Simulation summary

Crystal & Space group & Case & Theory & Result \\
\hline
Zn2Te3O8 & C2/c & - & a photodiode's simulation (drift-diffusion, with HSE06's gap and AMSET on r2SCAN's bands) & photodetector bandwidth 0.88 GHz; product of 3 dB bandwidth and QE 0.88 GHz; saturation photocurrent per unit area 147.3 A/cm²; quantum efficiency η at λ = 248 nm 100 % \\
GdCrB4 & Pbam, No. 55 & double counting: fixed, kelvin: 600, wavelength: 633 & r2SCAN+DMFT at 600 K with a fixed double counting & paramagnetic gap from the DMFT optics calculation 0.0 eV; reflectivity at 633 nm (DMFT) 48 %; optical absorption coefficient α at λ = 633 nm (DMFT) 50.4 per μm; DMFT optical spectral weight below 0.5 eV relative to band theory 158 %; DMFT-calculated solar-weighted absorptance of the optically smooth metal 50 %; DMFT luminous transmittance of a 10 nm thick metallic film 28 % \\
NaMgBO3 & C2/c, No. 15 & (11-2) surface plane & r2SCAN+rVV10 & surface energy 1.3 J/m^2 \\
magnesium selenite (MgSeO3) & R-3, No. 148 & - & Boltzmann equation in r2SCAN & off-diagonal fraction κ_OD/κ_L at 300 K (BTE, r2SCAN) 19.28 %; anisotropy factor κ_lat(max)/κ_lat(min) at T = 300 K from the BTE with the r2SCAN meta-GGA 1.29; smallest principal value of the lattice thermal conductivity tensor at 300 K from the Boltzmann transport equation with r²SCAN 2.46 W/(m·K); mean ratio of phonon line width to phonon frequency at 300 K (DFT-BTE, r2SCAN) 3.02 %; average κ_L (r2SCAN, 300 K) 2.7 W/(m·K) \\